Q: What does r2SCAN give for Cu on In's site in bixbyite In2O3 [Ia-3] (on the In site with 6 O neighbours at a mean 2.18 Å, net spin 2 μB at charge 0 and 1 μB at charge -1, in a metastable form at charge -1) (remark: one charge would lose its carrier to a band; such barriers missed their lab check, and real ones can be far lower)?
A: The classical activation energy for electron capture at charge 0, from the CC diagram is 0.22 eV.

Task: estimate the r²SCAN+rVV10 result for SiH3(NMe2) adsorbed on α-cristobalite SiO2(101) with 4.9 F per nm² (coverage 0.61 per nm², intact) (remark: not checked against measurements).
Answer: electronic adsorption energy ΔE_ads, exothermic negative -0.40 eV

Q: What does RPBE//rev-vdW-DF2 give for the reaction O2* → 2 O* on Ir(111) precovered with 1.9 CH2CHCH2 per nm² (1.03 nm² cell)?
A: The E_TS − E_IS, with the adsorbed reactant as initial state is 0.11 eV, the E_a of the reverse step, with the products adsorbed apart as the reference is 2.12 eV and the TS energy shift, covered minus clean surface, gas-referenced is -0.07 eV.

Q: What does rev-vdW-DF2 give for O2(ad) on a Ru(0001) slab preloaded with 1.9 C5H4Et groups per nm² (1.59 nm² cell) (remark: an adsorbed state may be short-lived)?
A: The q_ads (Bader) is -1.00 e, the adsorption-induced work function change is 0.05 eV and the largest harmonic frequency of the adsorbed species is 559 cm-1.

Task: estimate the DD-PBE0 + transition-state theory with r²SCAN prefactors result for interstitial H in amorphous Ga-Zn-O with an Ga/Zn atomic ratio of 1/2 (156-atom sample no. 4) (remark: a learned potential made the glass; the activation energy is too high, to judge by measurements).
Answer: log₁₀(D / cm² s⁻¹) in charge state +1 at 100 °C -19.3, log₁₀(D / cm² s⁻¹) in charge state +1 at 200 °C -15.6, log₁₀(D / cm² s⁻¹) in charge state +1 at 300 °C -13.1 and log₁₀(D / cm² s⁻¹) in charge state +1 at 400 °C -11.4

Task: estimate the LC-ωPBE-D3(BJ)/SMD//B3LYP-D4 with no outer waters result for the aqueous conversion of [Cu(NO3)(H2O)5]⁺ (octahedral, doublet, ligand bound by 1 O) to [Cu(NO3)(H2O)3]⁺ (square pyramidal, doublet, ligand bound by 2 O) (balanced by liquid water; ligand, in any protonation state: nitrate) (remark: not checked against measurements).
Answer: ΔG°(25 °C) 1.8 kJ/mol

Task: estimate the r2SCAN result for an O atom (neighbours Zn at 1.88 Å (which has 4 O), Zn at 1.91 Å (4 O), Zn at 1.95 Å (5 O); 2.32 Å from the defect) at an O vacancy (charge 0; the missing O was bonded to 2 Ga and 2 Zn; nearest metals Ga at 1.4 Å, Ga at 1.6 Å, Zn at 2.1 Å, Zn at 2.6 Å and Ga at 3.4 Å) in amorphous Ga-Zn oxide (Ga:Zn = 2:1) (remark: such values missed their lab check; a learned potential made the glass).
Answer: electric quadrupole coupling constant C_Q of the O-17 nucleus 5.13 MHz and electric field gradient asymmetry parameter 0.41

Q: What does r²SCAN molecular dynamics give for a recoiling Si atom in SiC [P63mc] (4H polytype, on one of the polytype's inequivalent sites, bonded to 4 C, 192-atom cell at 0 K, kicked along [0.83 -1 0.17 -0.06], 51° from pointing at a bonded neighbour, on a line that passes 0.6 Å from the C atom 3.6 Å ahead)?
A: The maximum excursion d_max of the primary knock-on atom (PKA) following a recoil of 35.7 eV is 2.47 angstrom, the maximum excursion d_max of the primary knock-on atom (PKA) following a recoil of 42.8 eV is 2.80 angstrom, the maximum excursion d_max of the primary knock-on atom (PKA) following a recoil of 46.9 eV is 3.11 angstrom and the maximum excursion d_max of the primary knock-on atom (PKA) following a recoil of 51.4 eV is 4.52 angstrom.

Q: What does r2SCAN give for O solute at the fcc Rh Σ5 (001) twist grain boundary (most stable interstitial site, one solute atom per 0.72 nm²) (remark: this method missed its lab check)?
A: The E_seg vs. interstitial solute in bulk Rh (E_seg < 0: segregation favored) is -1.04 eV.

Task: estimate the LAK on r²SCAN geometries result for an O atom (bonded to 1 In and 3 Zn; to 2 In and 2 Zn without the defect; 2.57 Å from the defect) at an O vacancy (charge 0; the missing O was bonded to 1 Ga and 2 Zn; nearest metals Ga at 1.4 Å, Zn at 1.6 Å, Zn at 2.4 Å, Zn at 3.2 Å and In at 3.5 Å) in amorphous InGaZnO4 of low density (5.24 g/cm³) (remark: such values missed their lab check; a learned potential made the glass; the sign means little, as η is near 1).
Answer: electric quadrupole coupling constant C_Q of the O-17 nucleus 2.82 MHz

Q: What does LAK on r²SCAN geometries give for an O atom (bonded to 3 In; 3.87 Å from the defect) at interstitial H (charge -1; as a hydroxyl; nearest metals Ga at 2.4 Å, In at 2.6 Å, In at 2.7 Å, Ga at 2.8 Å and Ga at 2.9 Å) in amorphous In-Ga oxide (In:Ga = 1:1) (remark: such values missed their lab check; a learned potential made the glass; the structure isn't a minimum in HSE06; metals trap two of the electrons, and in HSE06 such forms are almost never as stable as charge +1; includes a lasting rearrangement of the glass; the sign means little, as η is near 1)?
A: The electric quadrupole coupling constant C_Q of the O-17 nucleus is -4.43 MHz.

Task: estimate the r²SCAN+rVV10 result for La-doped layered hexagonal Al0.75Sc0.25N (16.7% of cation sites, layers held flat) (clamped to the wurtzite phase's (0001) plane at +3% biaxial strain, one quasi-random Al28Sc12La8N48 cell).
Answer: effective coordination of Al atoms 3.7, average bond length of Al 1.919 angstrom, effective coordination of La atoms 4.3, average bond length of La 2.349 angstrom, effective coordination of Sc atoms 4.3 and average bond length of Sc 2.104 angstrom

Q: What does r²SCAN with half a core hole give for an O atom (of a hydroxyl; neighbours In at 2.18 Å (which has 6 O), In at 2.20 Å (5 O), Zn at 2.33 Å (5 O); H at 0.983 Å; 0.98 Å from the defect) at interstitial H (charge +1; as a hydroxyl; nearest metals In at 2.5 Å, In at 2.7 Å, Zn at 2.8 Å, In at 2.9 Å and In at 3.0 Å) in amorphous indium gallium zinc oxide with an atomic ratio of In:Ga:Zn = 5:1:3 (remark: such values missed their lab check; a learned potential made the glass)?
A: The E_onset(with defect) − E_onset(without defect) for the same atom's O K-edge absorption is 1.98 eV and the change in oxygen K-edge X-ray absorption centroid energy from that of the same atom without the defect is 1.42 eV.

Task: estimate the r²SCAN with semicore states result for a Zn atom (bonded to 4 O at 1.91 to 2.12 Å) in amorphous In-Ga-Zn oxide (In:Ga:Zn = 1:1:2) (defect-free, quenched sample 3) (remark: such values missed their lab check; a learned potential made the glass; the sign means little, as η is near 1).
Answer: zinc-67 quadrupolar coupling C_Q -17.3 MHz

Task: estimate the DD-PBE0 on HSE06 geometries result for a gallium–arsenic divacancy (V(Ga)–V(As)) in zinc-blende gallium monoarsenide (charge -1, spin 1/2, about Cs symmetry, nucleus: Ga with 3 As at 2.47 Å, with the most spin) (remark: this charge is never the stable one).
Answer: spin density integrated over the atom's Voronoi cell 0.393 electrons

Task: estimate the HSE06 on r²SCAN+rVV10 geometries result for B-doped layered hexagonal Al0.67Sc0.33N (16.7% of cation sites, layers held flat) (clamped to the wurtzite phase's (0001) plane at 0% biaxial strain, one quasi-random Al24Sc16B8N48 cell) (remark: not checked against measurements).
Answer: energy relative to the wurtzite film 209.7 meV per formula unit